Simulation summary

Calculations on the etch step (*N)3Si(NH2) + HF(g) → (*N)3SiF + NH3(g) (HF replacing NH2) on β-Si3N4(10-10) with NH2 and NH coverages of 4.5 and 4.5 nm⁻² (1.32 nm² supercell) with HSE06-D3(BJ)//r²SCAN+rVV10 (remark: r2SCAN+rVV10 missed its lab check on barriers; a higher saddle may lie on the way; the saddle covers only a later part of the step; the saddle covers only part of the step) yield a reverse activation barrier with respect to the adsorbed final state of 1.71 eV.

Calculations on an O vacancy near the interface of amorphous SiO2 on amorphous InGaZnO4 (6.4 Å into the amorphous InGaZnO4 from interface 1, total charge 0, reaction: the O vacancy + H2 → 2 H on its cations) with r2SCAN (remark: one path at one site in one model; may include a change elsewhere in the stack; not checked against measurements) yield an activation energy of the reverse reaction of 1.26 eV.

Calculations on the etch step (*Si)Si(OH)3 + H2O(g) + H2O(g) → *SiH + H2O(g) + Si(OH)4(g) (H2O breaking the last Si-Si back bond, with a second H2O as the proton's relay; once the site has reacted with 2 H2O) on Si0.5Ge0.5(100)-(2×1), with one H on each dimer atom (at the Si that starts bonded to O at 1.63, O at 1.64, O at 1.65 and Si at 2.36 Å, whose 2.36 Å bond breaks, 1.22 nm² cell) with r²SCAN+rVV10 (remark: this method missed its lab check on barriers; may include the relief of strain in an etched pit; one random arrangement of the alloy) yield a reverse activation barrier with respect to the adsorbed final state of 1.92 eV.

With HSE06, we obtain for a Ge dangling bond with three Ge back-bonds in the near-interface region of Ge(001) covered by GeO2 (0.9 Å into the Ge from interface 1, total charge +1, reaction: Ge-H + H in a bond of the channel → bare Ge + H2) (remark: one path at one site in one model; an end point may not be fully relaxed; more than one step, with one saddle converged; the path dips below its end; not checked against measurements) an activation energy of the reverse reaction of 0.83 eV.

Calculations on oxygen vacancy near the a-Al2O3/a-In3GaZn2O8 interface (1.4 Å into the amorphous Al2O3 from interface 2, total charge +1, reaction: H in the O vacancy → the vacancy + H on a nearby anion) with HSE06 (remark: one path at one site in one model; the products have a lower arrangement; not checked against measurements) yield an activation energy of the reverse reaction of 0.74 eV and an EFS − EIS of 1.24 eV.

With HISS, we obtain for an O dangling bond (backed by one Si) near the interface of SiO2 on Si(001) (3.8 Å into the amorphous SiO2 from interface 1, total charge 0, reaction: O-H + H′2 → O-H′ + HH′) (remark: one path at one site in one model; the same calculation in HSE06 missed its lab check) an activation energy of the reverse reaction of 3.08 eV.

Calculations on the ligand transfer F* + AlCl(CH3)2 → Cl* + AlF(CH3)2, which hands Cl to a top Si atom (originally bonded to 3 O and 1 F) on α-cristobalite SiO2(101) at a surface fluorine density of 4.9 nm⁻² (surface unit cell of 1.63 nm²) with RPBE//r²SCAN+rVV10 (remark: r2SCAN+rVV10 missed its lab check on barriers; a higher saddle may lie on the way; the by-product is still bonded; the saddle covers only part of the step) yield a reverse barrier height referenced to the adsorbed products of -0.01 eV.

With RPBE//r²SCAN+rVV10, we obtain for the reaction BH3(g) → BH2* + H* (dissociative adsorption) at the two atoms of one dimer (bare Ge and bare Ge) on otherwise H-passivated Ge(001)-2×1 surface (surface cell area 2.56 nm²) (remark: r2SCAN+rVV10 missed its lab check on barriers; other bonds change too) a reverse reaction barrier of 0.30 eV.

With HISS, we obtain for oxygen vacancy near the a-HfO2/a-InGaZnO4 interface (6.7 Å into the amorphous InGaZnO4 from interface 2, total charge +2, reaction: H in the O vacancy + H on a nearby anion → the vacancy + H2) (remark: one path at one site in one model; not checked against measurements) an activation energy of the reverse reaction of 0.06 eV.

Calculations on oxygen atom at a regular site near the amorphous Al2O3/amorphous InGa3Zn2O8 interface (0.4 Å into the amorphous Al2O3 from interface 2, total charge +1, reaction: O-H → H on another O, sought towards the channel's middle) with HSE06 (remark: one path at one site in one model; not checked against measurements) yield an activation energy of the reverse reaction of 0.90 eV.

Calculations on a regular Si-O bond near the interface of HfO2/SiO2 on Si0.75Ge0.25(001) strained to Si (0.5 Å into the amorphous SiO2 from interface 1, the upper (001) face of Si0.75Ge0.25 against SiO2, total charge 0, reaction: Si-O + H2 → Si-H + H-O) with r2SCAN (remark: one path at one site in one model; may include a change elsewhere in the stack; not checked against measurements) yield an activation energy of the reverse reaction of 0.90 eV.

With HSE06-D3(BJ)//r²SCAN+rVV10 with a ωB97M-V cluster correction, we obtain for the etch step (*Si)Si(OH)3 + H2O(g) + NH3(g) → *SiH + NH3(g) + Si(OH)4(g) (H2O breaking the last Si-Si back bond, with NH3 as the proton's relay; once the site has reacted with 2 H2O) on (111) surface of silicon with every outermost atom terminated by a single hydrogen atom (1.15 nm² supercell) (remark: r2SCAN+rVV10 missed its lab check on barriers; a higher saddle may lie on the way; may include the relief of strain in an etched pit) a reverse activation barrier with respect to the adsorbed final state of 1.97 eV.

With HSE06, we obtain for As_2O≡Ga• near Al2O3 on cation-terminated In0.5Ga0.5As(001) (0.5 Å into the In0.5Ga0.5As from interface 2, the lower cation-terminated (001) face of In0.5Ga0.5As against Al2O3, total charge 0, reaction: Ga• + HCl → Ga-Cl + H) (remark: one path at one site in one model; the dangling bond's spin starts on another atom; the released atom ends up bonded, not free; the products have a lower arrangement; not checked against measurements) an activation energy of the reverse reaction of 1.22 eV and an EFS − EIS of -1.09 eV.

Calculations on Si dangling-bond defect of the Si_2O≡Si type near the interface of HfO2 on Si(001) (0.4 Å into the Si from interface 1, the upper (001) face of Si against HfO2, total charge 0, reaction: Si• + H2O → Si-OH + H) with LC-ωPBE (remark: one path at one site in one model; the released atom ends up bonded, not free; an end point may not be fully relaxed; more than one step, with one saddle converged; not checked against measurements) yield an activation energy of the reverse reaction of 0.77 eV.

With ωB97M-V//r²SCAN+rVV10, we obtain for the etch step *Hf + *OH + HCl(g) → *Hf-Cl + H2O(g) (HCl turning OH into H2O) on hydroxylated monoclinic HfO2(-111), OH_t = 2.3 nm⁻² and OH_br = 2.3 nm⁻² (t = terminal, br = bridging) (surface unit cell of 1.31 nm²) (remark: not checked against measurements; a barrierless path may exist; a lower path may exist; other bonds change too) a reverse barrier height referenced to the adsorbed products of 0.98 eV.

With RPBE//r²SCAN+rVV10, we obtain for the ligand transfer O* + SiF4 → O-SiF3* + F*, which hands F to a top Ga atom (originally bonded to 3 O) on bare β-Ga2O3(010) (1.37 nm² cell) (remark: not checked against measurements; a higher saddle may lie on the way; the saddle covers only a later part of the step; the saddle covers only part of the step; the surface is metastable, as it has a lower form) an Ea,rev of 0.42 eV.

Calculations on near-interface V_O in a HfO2/SiO2/Si(001) heterostructure (1.1 Å into the amorphous HfO2 from interface 2, the first interface of SiO2 with HfO2, total charge +1, reaction: H in the O vacancy → the vacancy + H on a nearby anion) with r2SCAN (remark: one path at one site in one model; the products have a lower arrangement; not checked against measurements) yield an activation energy of the reverse reaction of 0.42 eV and an EFS − EIS of 2.71 eV.

Calculations on an O vacancy near the interface of amorphous HfO2 on amorphous In3GaZn2O8 (2.9 Å into the amorphous In3GaZn2O8 from interface 1, total charge +1, reaction: H in the O vacancy → the vacancy + H on a nearby anion) with HSE06 (remark: one path at one site in one model; the products have a lower arrangement; not checked against measurements) yield an activation energy of the reverse reaction of 0.88 eV and an EFS − EIS of 0.32 eV.

Calculations on oxygen vacancy near the a-HfO2/a-SiO2 interface (5.4 Å into the amorphous SiO2 from interface 1, total charge 0, reaction: Si-Si + H2 → Si-H + H-Si) with HSE06 (remark: one path at one site in one model; the products have a lower arrangement; not checked against measurements) yield an activation energy of the reverse reaction of 1.80 eV and an EFS − EIS of 1.59 eV.

With r2SCAN, we obtain for oxygen vacancy near the a-HfO2/a-InGaZn4O7 interface (1.8 Å into the amorphous HfO2 from interface 2, total charge +2, reaction: H in the O vacancy + H on a nearby anion → the vacancy + H2) (remark: one path at one site in one model; the products have a lower arrangement; not checked against measurements) an activation energy of the reverse reaction of 0.64 eV and an EFS − EIS of 0.34 eV.

With RPBE, we obtain for oxygen vacancy near the a-HfO2/a-In2O3 interface (1.6 Å into the amorphous In2O3 from interface 2, total charge 0, reaction: the O vacancy + H2 → 2 H on its cations) (remark: one path at one site in one model; may include a change elsewhere in the stack; not checked against measurements) an activation energy of the reverse reaction of 0.58 eV.

With RPBE//r²SCAN+rVV10, we obtain for the reaction O-H* + HfCl4 → O-HfCl3* + HCl (first ligand exchange) on hydroxylated α-Al2O3 substrate, (0001) face, bridging OH site density 15.3 nm⁻² (surface cell area 1.37 nm²) (remark: r2SCAN+rVV10 missed its lab check on barriers; other bonds change too) an Eb,rev referenced to the adsorbed products of 1.00 eV.

Calculations on a near-interface Si dangling-bond defect backed by one N and two C at nitrided SiO2 on 4H-SiC(11-20) (0.6 Å into the 4H-SiC from interface 2, total charge 0, reaction: Si• + H2 → Si-H + H) with r²SCAN+rVV10 (remark: one path at one site in one model; the end was held apart, and is no minimum; a doubtful saddle; no saddle lies above both ends; the same calculation in HSE06 missed its lab check) yield an activation energy of the reverse reaction of 0.00 eV.

With rev-vdW-DF2//r²SCAN+rVV10, we obtain for the etch step *MoF4 + *F → MoF5(g) (the Mo is an adatom, and takes F from the terrace) on Mo(110) with a terrace F coverage of 3.6 nm⁻² (surface unit cell of 1.12 nm²) (remark: not checked against measurements; a higher saddle may lie on the way) a reverse barrier height referenced to the adsorbed products of 0.15 eV.